We ran DFT (r2SCAN) on an O atom (bonded to 2 Ga at 1.80 Å) in InGaZnO4 quenched into the amorphous state at 270 K ps⁻¹ (no defects, quench #5) (remark: such values missed their lab check; a learned potential made the glass; the sign means little, as η is near 1) and found that its NQCC C_Q for ¹⁷O is -3.97 MHz and its EFG asymmetry parameter η is 0.91. We ran HSE06 on r2SCAN geometries on an O atom (bonded to 2 In and 2 Zn at 1.98 to 2.29 Å) in amorphous indium zinc oxide with an atomic In:Zn ratio of 1:3 (no defects, quench #4) (remark: such values missed their lab check; a learned potential made the glass) and found that its NQCC C_Q for ¹⁷O is 3.25 MHz. We ran LAK on r2SCAN geometries on an O atom (bonded to 1 In and 3 Zn at 1.95 to 2.23 Å) in non-crystalline In–Ga–Zn oxide with [In]:[Ga]:[Zn] = 1:1:4 (no defects, quench #3) (remark: such values missed their lab check; a learned potential made the glass) and found that its NQCC C_Q for ¹⁷O is -1.97 MHz. When an O atom (bonded to 1 In and 3 Zn at 1.95 to 2.19 Å) in amorphous In-Ga-Zn oxide (In:Ga:Zn = 4:2:3) (defect-free, quenched sample 6) is calculated with LAK on r2SCAN geometries (remark: such values missed their lab check; a learned potential made the glass), the NQCC C_Q for ¹⁷O is -1.05 MHz.